Computed values

γ-InSe in R3m, No. 160, Zn dopant on a Se site (Zn(Se)) (site 2 of 2), 1 in 14 by r2SCAN+D3(BJ) → a 3.997 Å, unit-cell edge length c 24.81 Å, average bond length at the dopant site (3 nearest neighbors) 2.798 Å, volumetric strain based on volume per atom -3.513 %
Y3AlSe2, slab cut parallel to the (001) plane, about 13 Å thick (on the ordered crystal's own axes) by GGA-PBEsol → a 3.929 Å, lattice parameter b 5.788 Å, average nearest-neighbor distance 2.845 Å, vertical distance between the top and bottom atoms 10.69 Å
Hf3Zr2C2N3 in R3m, No. 160, Ta dopant on a Zr site (Ta(Zr)) (next to 6 N), 16.7% Ta by r²SCAN → a 3.246 Å, unit-cell edge length c 39.62 Å, average bond length at the dopant site (6 nearest neighbors) 2.237 Å, volumetric strain based on volume per atom -0.956 %
Na2ScAgF6 in R3, No. 146 by r²SCAN → a 5.718 Å, unit-cell edge length c 14.99 Å